r2SCAN+rVV10 predicts that HgNbSe₃ [P4/nmm] has a largest atomic moment of 0.22 μB, a magnetisation of 0.00 T, a size of the spin polarisation at Fermi level of 0.00 % and a lead of parallel spins over the best other order of -6 meV per magnetic atom. r2SCAN+U predicts that AgNiFe₄F₁₅ [P2₁/m] has a largest atomic moment of 4.07 μB, a magnetisation of 0.00 T and a lead of parallel spins over the best other order of -97.8 meV per magnetic atom.